Calculated properties

| formula | space group | case | functional | remark | result |
|---|---|---|---|---|---|
| AlN(0001) slab with F at three per four uppermost Al atoms, after 3.0 N per nm² were each swapped for 3 F | - | surface unit cell of 1.00 nm² | HSE06//r2SCAN+rVV10 | a rebuilt layer, which a real surface needn't reach; the polar slab has an unscreened field | highest occupied level of the slab's upper half (relative to vacuum) -9.08 eV; lowest unoccupied level of the slab's upper half (relative to vacuum) -3.54 eV |
| HfSiO4 | I41/amd | Y on Hf's site, charge 0, spin 1/2, about C1 symmetry, nucleus: Hf with 8 O at 2.04 to 2.29 Å, 2.11 Å from the atom with the most spin | PBEsol on HSE06 geometries | the defect's images may have set the spin's place; the isotropic part lacks core polarization | isotropic ¹⁷⁷Hf hyperfine coupling a -11.6 MHz; axial ¹⁷⁷Hf hyperfine coupling b (A∥ = a + 2b) -0.43 MHz |
| monoclinic ZrO2 | P21/c | Ge on Zr's site, neutral, 1e20 defects/cm³, averaged over directions | HSE06 (partly with r2SCAN force constants) + T-matrix and Boltzmann transport | the same calculation in r2SCAN missed its lab check; the host's anharmonic force constants fit less well than usual | reduction of the lattice thermal conductivity at 300 K 13 %; added thermal resistivity at 300 K 15 m K/kW |
| diamond (C) | - | substitutional N complexed with substitutional N, charge +1, spin 1/2, about D3d symmetry, nucleus: C with 4 C at 1.54 Å, 4.36 Å from the atom with the most spin, mean of 6 alike | HSE06 | - | isotropic ¹³C hyperfine coupling a 0.46 MHz; axial ¹³C hyperfine coupling b (A∥ = a + 2b) 0.20 MHz; net spin on the atom (in its Voronoi cell) 0.000 electrons |
| amorphous Ga-Zn oxide (Ga:Zn = 1:1) | - | O atom (bonded to 2 Ga and 2 Zn; to 2 Ga and 1 Zn without the defect; 3.94 Å from the defect) at an O vacancy (charge +2; the missing O was bonded to 2 Ga and 1 Zn; nearest metals Zn at 2.0 Å, Ga at 2.2 Å, Ga at 2.9 Å, Zn at 3.3 Å and Ga at 3.5 Å) | HSE06 on r2SCAN geometries | such values missed their lab check; a learned potential made the glass; the sign means little, as η is near 1 | quadrupole coupling C_Q of ¹⁷O 3.84 MHz |
| reaction Al(dmap)(CH3)2* → Al(CH3)2* + dmap* on Ni(111) | - | dmap: 1-dimethylamino-2-propoxide | r2SCAN+rVV10//rev-vdW-DF2 | this method puts whole depositions too far uphill; a pose with a barely broken bond is lower | reaction energy (each species adsorbed separately) -0.28 eV |
| Br at the coincidence interface of Cu(111) with N-terminated TiN(111) | - | one solute atom per 0.66 nm², matched at 4:3 surface cells, rotated by 30°, TiN strained by -2.4% and -2.4% | RPBE | the same calculation in r2SCAN missed its lab check; an idealized interface, with no sites tried inside the TiN | Rice-Wang change in the work of separation per solute atom (negative if embrittling) (solute on the Cu fracture surface) -3.43 eV |
| 4H-SiC | P6$_{3}$mc, no. 186 | H at an interstitial site complexed with Al replacing Si, at a cubic (k) Si lattice site, total spin moment 1 μB in the -1 charge state and 0 μB in the -2 charge state | DD-r2SCAN | one charge is never the lowest (negative U); the pair isn't bound at some charges; from an extrapolated curve; such barriers missed their lab check, and real ones can be far lower | classical capture barrier from the configuration-coordinate curves (hole capture at charge -2) 0.81 eV |
| monolayer WS$_{2}$ capped with amorphous HfO$_{2}$ | - | O atom (bonded to 3 Hf at 2.00 to 2.30 Å; 3.5 Å from the defect's centre; 6.7 Å into the amorphous HfO2 from the interface) at an O vacancy (charge +2; 6.2 Å into the amorphous HfO2 from the interface) in a stack | HSE06 on HSE06+D3(BJ) geometries | one small model of the interface; includes a wider rearrangement of the stack | intrinsic-atomic-orbital (IAO) charge of O (ground state) -0.75 e |
| anatase-phase TiO$_{2}$ in which 1 Bi and 1 Ta replace Ti atoms in a cell of 16 formula units | - | most stable of the configurations tested, unstressed, P1 space group | PBEsol | not checked against measurements | calculated band gap 1.23 eV |
| amorphous In-Zn oxide (In:Zn = 2:1) | - | In atom (bonded to 6 O; 3.43 Å from the defect) at an O vacancy holding one H (charge +1; as H on metal; the missing O was bonded to 4 In; nearest metals In at 2.1 Å, In at 2.2 Å, In at 2.4 Å, In at 2.8 Å and Zn at 3.7 Å) | HSE06 on r2SCAN geometries | such values missed their lab check, which had only other elements; a learned potential made the glass; the structure isn't a minimum in HSE06 | quadrupole coupling C_Q of ¹¹⁵In -254 MHz |
| gaseous fluorine (F2) | - | F atom (bonded to F; one of 2 alike), isolated gas-phase molecule | all-electron r2SCAN ΔSCF on r2SCAN+rVV10 geometries | - | core-level F 1s binding-energy shift (relative to F bonded to H in gaseous HF) 2.37 eV |
| V_Si-4H complex near the HfO$_{2}$/Si(001) interface | - | 3.1 Å beneath the top (001) surface of Si in contact with HfO$_{2}$, interface 1 | HSE06 | one site in one model; shallow levels aren't counted; its depth differs with its charge | stable charge with the Fermi level at the VBM of Si 2 e; stable charge with the Fermi level at the CBM of Si 0.00 e |
| Ir_Ti in Ti$_{5}$Si$_{3}$(0001) (Si/Ti-terminated, site depth 3.8 Å) | - | - | BEEF-vdW on rescaled rev-vdW-DF2 geometries | the same calculation in rev-vdW-DF2 missed its lab check on pure metals | substitution energy (Ir taken from solid Ir, Ti returned to solid Ti) -0.23 eV |
| hydroxylated α-Al$_{2}$O$_{3}$ (0001) facet with bridge-bonded OH at a surface concentration of 15.3/nm² | - | C atom (in C8H11O2Si; bonded to H and 2 C; one of 5 alike) of the adsorbed product of the step O-H* + SiPh(OMe)3 → O-SiPh(OMe)2* + MeOH, adsorption density 0.73 nm⁻² | HSE06 ΔSCF on r2SCAN+rVV10 geometries | not checked against measurements; the product may have lower forms | core-level C 1s binding-energy shift (relative to C bonded to H and 2 C in gaseous SiPh(OMe)3, a mean over 2 such atoms) -0.75 eV |
| ordered Hf$_{0.5}$Zr$_{0.5}$O$_{2}$ | P$\bar{1}$, no. 2 | La replacing Zr, ordered alloy | r2SCAN | - | displacement of the La atom from the lattice site (charge +1) 0.16 Å |
| gaseous Sn(OH)(iPr-amd)⁻ | - | doublet, anion of: (N,N'-diisopropylacetamidinato)(hydroxo)tin | ωB97X-D3(BJ) | the ion is at best metastable | zero-point energy 6.980 eV |
| Ta$_{5}$N$_{6}$ | P6$_{3}$/mcm, no. 193 | interstitial vanadium diffusion | r2SCAN | not checked against measurements; the ideal crystal is unstable in this method; a lower path may be missing; may be a little too low, as the path may rely on the cell's periodic images | migration barrier (within the (001) plane) 3.96 eV; upper bound on the migration barrier (in all three dimensions) 7.09 eV; solution energy at the highest saddle (against bulk V) 4.62 eV |
| isolated Os adatom on Ru(10$\bar{1}$0) | - | - | transition-state theory on r2SCAN+rVV10 with PBEsol's prefactor | this method missed its lab check on barriers; the program warned about an electronic state; functionals disagree on its spin; the slab's magnetism may be an artefact; the prefactor is assumed, and may be tenfold off | rate per path of exchange with a surface atom (25 °C) 6.2e-15 s⁻¹; rate per path of exchange with a surface atom (100 °C) 1.4e-09 s⁻¹; rate per path of exchange with a surface atom (250 °C) 0.0018 s⁻¹; rate per path of exchange with a surface atom (400 °C) 4.4 s⁻¹ |
| amorphous HfO$_{2}$ surface at a coverage of 6.7 OH per nm² | - | surface Hf atom (bonded to 6 O, and to Cl of the adsorbate; 3.0 Å below the adsorbate-free surface's top heavy atom) beside intact adsorbed AlMeCl2, adsorption density 0.84 nm⁻² | PBEsol ΔSCF on r2SCAN+rVV10 geometries | its lab check passed, but had no case like this; one small patch, and a learned potential made the glass; partly dissociated, with a bond stretched by over 18%; its calibration, in a metal, may not carry over; less sure for a transition metal in a compound | core-level Hf 4f7/2 binding energy (from the vacuum level of the adsorbate-free surface, calibrated to one measured line) 20.63 eV |
| amorphous In-Zn oxide (In:Zn = 1:5) | - | Zn atom (bonded to 4 O; 2.73 Å from the defect) at interstitial H (charge -1; as a hydroxyl; nearest metals Zn at 2.4 Å, Zn at 2.4 Å, Zn at 2.4 Å, Zn at 2.6 Å and Zn at 2.7 Å) | LAK on r2SCAN geometries | such values missed their lab check; a learned potential made the glass; metals trap two of the electrons, and in HSE06 such forms are almost never as stable as charge +1; includes a lasting rearrangement of the glass | quadrupole coupling C_Q of ⁶⁷Zn -12.0 MHz |
| AlRh | Pm$\bar{3}$m, no. 221 | vanadium diffusion via vacancies, substitutional on the Al site, paired with V_Al | optB86b-vdW on r2SCAN geometries | the same calculation in r2SCAN missed its lab check | activation energy of diffusion at a fixed vacancy concentration 2.68 eV |
| C_Si at the coincidence-site interface between C54 TiSi$_{2}$(001) and bcc-Ta(110) | - | 1 solute atom per 1.18 nm², 6:15 surface cell match, 10.7° rotation, Ta strained by 1.6% and 0.2%, a < b < c setting | r2SCAN | not checked against measurements; an idealized interface, with no sites tried inside the Ta; a lower, rearranged form isn't counted; the conductor would break within itself first | free-surface segregation energy from its most stable form, off the lattice sites beside an empty Si site, in bulk TiSi2 (negative if bound) (solute on the TiSi2 fracture surface) -3.15 eV |
| a-InGaZnO (In:Ga:Zn = 1:4:1) | - | O atom (bonded to 2 Ga and 1 Zn at 1.79 to 1.96 Å), defect-free, melt-quenched sample 7 | HSE06 on r2SCAN geometries | such values missed their lab check; a learned potential made the glass | quadrupole coupling C_Q of ¹⁷O 5.37 MHz |
| a-InGaZnO (In:Ga:Zn = 1:3:6) | - | Zn atom (bonded to 4 O at 1.93 to 1.98 Å), defect-free, melt-quenched sample 6 | r2SCAN | such values missed their lab check; a learned potential made the glass | quadrupole coupling C_Q of ⁶⁷Zn -15.6 MHz; field-gradient asymmetry η 0.49 |
| hydroxylated bixbyite In2O3(111), with 3.4 bridging OH per nm² | - | reaction O-In(NMe2)2* + H2O → O-In(NMe2)(OH)* + HNMe2 (co-reactant's ligand exchange; following O-H* + In(NMe2)3 → O-In(NMe2)2* + HNMe2; the grafted In is bonded to two O of the surface), 1.78 nm² cell | rev-vdW-DF2//r2SCAN+rVV10 | not checked against measurements | adsorption energy before reaction (negative if bound) -1.13 eV; reaction energy (from the separated reactants to the separated products) -0.05 eV; reaction energy (from the separated reactants to the separated products, at the best site found) -0.10 eV; reaction energy (from the separated reactants to the adsorbed products, before desorption) -0.78 eV; desorption energy of the gaseous product 0.73 eV |
| hydroxylated bixbyite Y$_{2}$O$_{3}$(111) surface with 3.1 bridging OH groups per nm² | - | C atom (in C5H7O2; bonded to H and 2 C) of reacted acetylacetone (enol) (split into C5H7O2 (on Y) and H (on O)), adsorption density 0.52 nm⁻² | r2SCAN on r2SCAN+rVV10 geometries | other products may be lower | Bader charge of C (ground state) 0.02 e; Bader charge of C (with the core hole, counting its charge) -1.29 e; adsorbate's gain of Bader electrons with the core hole (which overstates the charge transfer) 0.14 |
| protonolysis reaction WH$_{2}$Cl$_{3}$(g) + H$_{2}$(g) → WH$_{3}$Cl$_{2}$(g) + HCl(g) | - | - | ωB97M-V//ωB97X-D3(BJ) | - | Eckart tunneling factor at the highest transition state (100 °C) 1.1; Eckart tunneling factor at the highest transition state (200 °C) 1.1; Eckart tunneling factor at the highest transition state (300 °C) 1; Eckart tunneling factor at the highest transition state (400 °C) 1 |
| MoSi$_{2}$ | I4/mmm, no. 139 | Cr diffusion via vacancies, substitutional on the Mo site, paired with V_Mo | r2SCAN | not checked against measurements; may not be converged with the cell's size | solute-vacancy binding energy (positive if they attract) 0.02 eV |
| Sr/Zr co-doped BaTiO$_{3}$ perovskite (6 Sr replacing Ba and 6 Zr replacing Ti per 8 f.u.) | - | a single unstressed quasirandom cell of Cc symmetry, pseudocubic lattice parameters a ≤ b ≤ c | LDA | not checked against measurements | lattice constant a 4.027 Å; lattice constant b 4.027 Å; lattice constant c 4.042 Å; volume per formula unit 65.57 Å³ |
| short-circuited metal-ferroelectric-metal capacitor with (001)-oriented Pca21 Hf$_{0.5}$Zr$_{0.5}$O$_{2}$ and RuAl(110) electrodes | - | 8 cation planes thick, ordered alloy, CsCl-type RuAl strained to fit the film, abrupt single-domain model, polarization counted from cubic fluorite, with 1/2 O removed and 1/2 N added for each outermost cation at its top interface | spin-polarized r2SCAN+rVV10 on geometries relaxed without spin | not checked against measurements | energy difference between the polarities (polarized up minus down) 0.00 J/m² |
| F-terminated Si(111) (one F per surface Si atom) | - | etch step Cl2(g) → Cl (on a further Si) + Cl (on a further Si), with the surface's Si-Si and Si-Si parted, and Si-F formed (the first reaction of Cl2 near the Si-Si back bond of (*Si)SiF3; once the site has reacted with 2 F2), 1.15 nm² supercell | r2SCAN+rVV10 | this method missed its lab check on barriers; an adsorbed atom starts beneath the surface; another bond may react more easily | activation barrier (from the adsorbed state) 1.07 eV; transition-state energy (relative to the separated reactants) 0.85 eV; overall barrier (largest rise from any state to a later one) 1.07 eV |